Simulation summary

WTiSi2C4 (space group P3m1, no. 156) | LDA+SOC | DOS near E_F (about ±0.4 eV) 0.283 states/eV per atom
Sr2RhAuN (space group P4/mmm, no. 123) | LDA | DOS near E_F (about ±0.4 eV) 0.381 states/eV per atom
PtPdCuSn (space group I-4m2, no. 119) | r2SCAN+rVV10 | DOS near E_F (about ±0.4 eV) 0.371 states/eV per atom
Y8As3Te4Se (space group R-3m, no. 166), Y_i (q = 0), 32-atom cell | r2SCAN | largest atomic shift in the host crystal 0.422 Å
InGaNSb (space group Pmn21) | HSE06 | DOS near E_F (about ±0.4 eV) 0.126 states/eV per atom
MgPb2Sn2S5 (11-20) surface (space group R3m, no. 160), 6.0 Å film | r2SCAN+SOC | calculated energy gap 0.60 eV
TiNb7 (100) surface (space group I4/mmm, no. 139), 6.9 Å film | r2SCAN | avg. NN distance r_NN 2.767 Å | height difference between the highest and lowest nuclei in the film 4.581 Å | minimum distance between any two atoms 2.747 Å
TiV2Ru (space group F-43m, no. 216) | PET-OMAD-S (machine-learned potential) | lowest optical-branch frequency at the BZ center (negative for an imaginary mode) 226.4 cm-1
Ti2Si (100) surface (space group I4/mcm, no. 140), 9.1 Å film | PBEsol | surface energy per unit area 2.90 J m-2
Rb2NiH4 (100) surface (space group I4/mmm, no. 139), 14.6 Å film | HSE06 | height difference between the highest and lowest nuclei in the film 13.83 Å | minimum distance between any two atoms 1.518 Å
Zn2SiO4 (space group R-3) | PBEsol | E_form -2.09 eV per atom [experiment: formation enthalpy = -1636.5 kJ/mol (willemite, 298 K)]
RbCaCO3F (11-20) surface (space group P-6m2, no. 187), 10.2 Å film | GAM (remark: doubtful: it includes the strain energy of another functional's geometry) | surface energy per unit area 0.42 J m-2